DFT results

compound & symmetry & case & method & remark & result \\
\hline
Ca$_{2}$Ga$_{3}$Ge & Cm, #8 & - & LDA & - & density of states within about 0.2 eV of the Fermi level 0.380 states/eV per atom \\
Sc$_{5}$Co$_{4}$Ni & P4/mmm, #123 & - & HISS & - & density of states within about 0.2 eV of the Fermi level 0.311 states/eV per atom; spin polarisation near the Fermi level 19.20 %; largest spin moment on one atom 1.570 μB \\
ScAuPtZn & F$\bar{4}$3m, #216 & - & HSE06 & - & density of states within about 0.2 eV of the Fermi level 0.361 states/eV per atom; mean Fermi velocity 9.495 10⁵ m/s; shear modulus (Hill average) 27.32 GPa; Young's modulus (Hill average) 76.72 GPa; elastic constant C11 148.8 GPa; elastic constant C12 126.2 GPa \\
La$_{2}$Cu$_{2}$Sn & Immm, #71 & - & r2SCAN & - & density of states within about 0.2 eV of the Fermi level 0.699 states/eV per atom; Drude plasma energy (mean over directions) 3.207 eV; resistivity times mean free path, ρλ (mean over directions) 20.52 10⁻¹⁶ Ω m² \\
ordered Sr$_{0.5}$Ca$_{0.5}$Br & R$\bar{3}$m, #166 & +1.5% axial strain in the [1$\bar{1}$00] direction & BLYP & - & density of states within about 0.2 eV of the Fermi level 0.514 states/eV per atom; mean Fermi velocity 3.291 10⁵ m/s; energy relative to the unstrained cell 0.382 meV/atom; uniaxial stress, positive in tension 0.219 GPa \\
Ca2Rh3Ni & R-3m & - & WC & - & density of states within about 0.2 eV of the Fermi level 0.916 states/eV per atom \\
RhCuAl$_{6}$ & Fm$\bar{3}$m, #225 & - & LDA (VWN) & doubtful & density of states within about 0.2 eV of the Fermi level 0.383 states/eV per atom \\
ReB2-type RuB2 & P63/mmc & - & mBEEF & - & density of states within about 0.2 eV of the Fermi level 0.395 states/eV per atom \\
AuCu$_{2}$Ag & Pmmm, #47 & - & LDA & doubtful: the average over energy may be far from the value at the Fermi level itself, and can even change the other way & density of states within about 0.2 eV of the Fermi level 0.287 states/eV per atom \\
TaPt$_{2}$ & Immm, #71 & - & r2SCAN & - & density of states within about 0.2 eV of the Fermi level 0.493 states/eV per atom; mean Fermi velocity 6.416 10⁵ m/s; Drude plasma energy (mean over directions) 6.186 eV; resistivity times mean free path, ρλ (mean over directions) 9.212 10⁻¹⁶ Ω m²; energy relative to the I4/mmm structure 13.96 meV/atom \\
Cr$_{2}$Mn & Cmcm, #63 & -0.8% biaxial strain parallel to (010) & r²SCAN+rVV10 & - & density of states within about 0.2 eV of the Fermi level 1.065 states/eV per atom; energy relative to the unstrained cell 2.216 meV/atom; mean in-plane stress, positive in tension -4.181 GPa \\
NbSb & P2$_{1}$3, #198 & - & rSCAN & - & density of states within about 0.2 eV of the Fermi level 0.757 states/eV per atom \\
TaMoS3Te & P3m1 & +1% biaxial strain in the (0001) plane & OFR2 & - & density of states within about 0.2 eV of the Fermi level 0.332 states/eV per atom; spin polarisation near the Fermi level -9.02 %; largest spin moment on one atom 0.379 μB \\
AlB$_{4}$Sb$_{5}$ & R3m, #160 & - & HSE06 & - & density of states within about 0.2 eV of the Fermi level 0.062 states/eV per atom \\
SrMgPdGe2 & I-4m2 & +4.5% shear strain between [100] and [001] & mBEEF & - & density of states within about 0.2 eV of the Fermi level 0.330 states/eV per atom; energy relative to the unstrained cell 5.516 meV/atom; shear stress 2.322 GPa \\
YZrIr$_{2}$Al & I$\bar{4}$m2, #119 & -1.2% axial strain in the [001] direction & PBEsol & - & density of states within about 0.2 eV of the Fermi level 0.755 states/eV per atom; energy relative to the unstrained cell 1.216 meV/atom; uniaxial stress, positive in tension -1.753 GPa \\
β-MoB & Cmcm, #63 & -1.6% biaxial strain parallel to (001) & revTPSS & - & density of states within about 0.2 eV of the Fermi level 0.423 states/eV per atom; mean Fermi velocity 6.107 10⁵ m/s \\
Ba2Sb & I4/mmm & -0.5% uniaxial strain along [110] & LAK & doubtful & density of states within about 0.2 eV of the Fermi level 0.417 states/eV per atom \\
LaAuCdSb$_{2}$ & P3m1, #156 & keeping the LaAuZnSb$_{2}$ lattice & LDA (VWN) & - & density of states within about 0.2 eV of the Fermi level 0.039 states/eV per atom \\
AgIn$_{2}$Sn & Cm, #8 & - & BEEF-vdW & doubtful & density of states within about 0.2 eV of the Fermi level 0.446 states/eV per atom \\
Ni3AuSn2 & P6/mmm & - & PBEsol & - & density of states within about 0.2 eV of the Fermi level 0.594 states/eV per atom; shear modulus (Hill average) 53.08 GPa; Young's modulus (Hill average) 141.0 GPa; elastic constant C11 206.9 GPa; elastic constant C12 121.8 GPa; elastic constant C13 81.88 GPa \\
ordered MoSe$_{0.5}$Te$_{1.5}$ & Pm, #6 & +1.5% axial strain in the [100] direction & rVV10 & - & density of states within about 0.2 eV of the Fermi level 0.389 states/eV per atom; energy relative to the unstrained cell 1.918 meV/atom; uniaxial stress, positive in tension 1.455 GPa \\
TaO & R$\bar{3}$m, #166 & - & HSE06 & - & density of states within about 0.2 eV of the Fermi level 0.357 states/eV per atom; mean Fermi velocity 9.374 10⁵ m/s \\
Y$_{2}$Fe$_{2}$CSi$_{2}$ & C2/m, #12 & - & PBEsol & - & density of states within about 0.2 eV of the Fermi level 0.466 states/eV per atom \\